Simulation summary

When Sn on Si's site in 4H-SiC in P63mc (on the 2b site with 4 C neighbours at a mean 1.89 Å) is calculated with hybrid DFT (HSE06), the distance from the Sn atom to its nearest neighbour, C (charge 0) is 2.08 Å and the displacement of the Sn atom from the lattice site (charge 0) is 0.01 Å.
We ran DFT (r2SCAN) on the Σ99 (557)[1-10] symmetric tilt grain boundary in diamond-cubic C (remark: from thin grains and few k-points, so it can be tenths of an eV off; a lower structure may exist; the cell has a built-in field) and found that its highest occupied level relative to the bulk valence band maximum is -0.27 eV and its lowest empty level relative to the bulk conduction band minimum is -0.23 eV.
When I-atom loss on electron ionization of gaseous NiHI (products: NiH⁺ + I + 2 e⁻) is calculated with r2SCAN-D4//ωB97X-D3(BJ) (remark: not checked against measurements; an electronic state is unsure), the thermochemical threshold energy at 0 K is 11.12 eV.
When the reaction SiMe2Cl2 → SiMe2Cl* + Cl* (SiMe2Cl2 = dichlorodimethylsilane) on amorphous Al2O3 surface with an OH density of 7.2 nm⁻² (1.11 nm² surface unit cell, gas-phase pressure of 10 Pa) is calculated with transition-state theory on rev-vdW-DF2//r2SCAN+rVV10 (remark: this method missed its lab check on sticking probabilities; a lower path may exist; one patch of a glass that a learned potential made; the slab has a lower form; with estimated vibrations), the log10 of the rate constant of the reaction from the adsorbed state in s⁻¹ (250 °C) is 1.7.
When the Mo–Ir pair (neutral atoms, isolated) (positive sign corresponds to δ+ on Ir, lowest electronic state obtained) is calculated with scalar-relativistic r2SCAN, the dipole moment (0.35 Å apart) is 0.80 D, the dipole moment (0.4 Å apart) is -5.32 D, the dipole moment (0.45 Å apart) is -2.47 D, the dipole moment (0.5 Å apart) is -1.53 D, the dipole moment (0.6 Å apart) is -3.64 D and the dipole moment (0.7 Å apart) is 1.05 D.
We ran rev-vdW-DF2//r2SCAN+rVV10 on tetrakis(ethylmethylamido)hafnium adsorbed on a full inhibitor layer of butylphosphonic acid (bound by BuPO3H2 → PC4H10O3* + ½ H2; 5.7 per nm²) on bare ruthenium(0001) (1.57 nm² periodic slab model) (remark: not checked against measurements; the reference layer relaxed to a lower form) and found that its molecular adsorption energy (negative if bound) is -0.59 eV.
We ran HISS + transition-state theory with r2SCAN prefactors on amorphous indium zinc oxide (In:Zn = 5:1 in atomic ratio) with interstitial hydrogen (174-atom model no. 1) (remark: a learned potential made the glass; the activation energy is too high, to judge by measurements) and found that its log10 of the defect's diffusivity in cm²/s (charge +1, at 100 °C) is -18.2, its log10 of the defect's diffusivity in cm²/s (charge +1, at 200 °C) is -14.6, its log10 of the defect's diffusivity in cm²/s (charge +1, at 300 °C) is -12.3 and its log10 of the defect's diffusivity in cm²/s (charge +1, at 400 °C) is -10.7.
When the gas-phase dissociation Sn(CH2SiMe3)Cl3 → SnCl3 + CH2SiMe3 is calculated with r2SCAN-D4//ωB97X-D3(BJ) (remark: not checked against measurements), the bond dissociation energy at 0 K is 2.70 eV.
When the Au(111)/Cu(111) interface between fcc Au and fcc Cu (listed bottom to top, common cell with 3:4 surface unit cells, peak strain 0.1%, successive crystals' close-packed directions rotated 30°) is calculated with DFT (PBEsol) (remark: the same calculation in r2SCAN missed its lab check; an idealized interface), the work of adhesion (between the lower Au and the upper Cu) is 2.40 J/m².
When the gas-phase reaction CH2CHNH2 → CH2CNH + H2 is calculated with CCSD(T)//PBE0-D3(BJ) (remark: not checked against measurements), the reaction enthalpy at 298 K is 131.6 kJ/mol.
We ran rev-vdW-DF2 with spin-orbit coupling on a 5-layer stack of WSe2 in AbA BaB CbC BaB AbA stacking (bottom-up stacking notation, uppercase anions) (remark: not checked against measurements) and found that its valence band maximum relative to the vacuum above (at Γ) is -5.052 eV, its share of the valence band maximum on layer 1 from the bottom is 7 %, its share of the valence band maximum on layer 2 from the bottom is 27 %, its share of the valence band maximum on layer 3 from the bottom is 33 %, its share of the valence band maximum on layer 4 from the bottom is 27 % and its share of the valence band maximum on layer 5 from the bottom is 7 %.
We ran r2SCAN+rVV10 on the reaction MoO2(acac)2 → MoO2(acac)* + acac* (MoO2(acac)2 = bis(acetylacetonato)dioxomolybdenum) on bare tungsten(110) (1.48 nm² periodic slab model) (remark: other bonds change too) and found that its Mo-O distance at the transition state (a bond that the reaction breaks, shorter of two) is 2.60 Å, its Mo-O distance at the transition state (a bond that the reaction breaks, longer of two) is 4.10 Å and its lower bound on the transition state's imaginary frequency is 105 cm-1.
When P on Al's site in wurtzite AlN in P63mc (in its lowest form at each charge) is calculated with hybrid DFT (HSE06) (remark: not checked against measurements), the lowest principal value of the elastic dipole (positive if it expands the crystal) (charge -2, Fermi level at the valence band top) is 9.5 eV, the middle principal value of the elastic dipole (positive if it expands the crystal) (charge -2, Fermi level at the valence band top) is 13.1 eV and the highest principal value of the elastic dipole (positive if it expands the crystal) (charge -2, Fermi level at the valence band top) is 23.7 eV.
We ran ωB97M(2)//PBE0-D3(BJ) on the gas-phase reaction Re(CF3)(CO)5 → Re(CF3)(CO)4 + CO (remark: not checked against measurements) and found that its bond dissociation enthalpy at 298 K is 176.1 kJ/mol.
We ran r2SCAN+rVV10//rev-vdW-DF2 on loss of one O atom from adsorbed MoOCl4 to the surface, forming MoCl4* and O*, on Si-terminated Mo5Si3(110) (remark: the same calculation in rev-vdW-DF2 missed its lab check; it probably has a faster way to split; further bonds break past the saddle) and found that its activation barrier from the adsorbed reactant is 0.31 eV and its energy of the transition state relative to the gas-phase reactant is -3.52 eV.
We ran DFT (r2SCAN) on C on O's site next to interstitial H in HfZrO4 in Pc (an ordered alloy, in its lowest form at each charge) (remark: not checked against measurements) and found that its lowest principal value of the elastic dipole (positive if it expands the crystal) (charge -1, Fermi level at the valence band top) is 5.9 eV, its middle principal value of the elastic dipole (positive if it expands the crystal) (charge -1, Fermi level at the valence band top) is 10.2 eV and its highest principal value of the elastic dipole (positive if it expands the crystal) (charge -1, Fermi level at the valence band top) is 13.6 eV.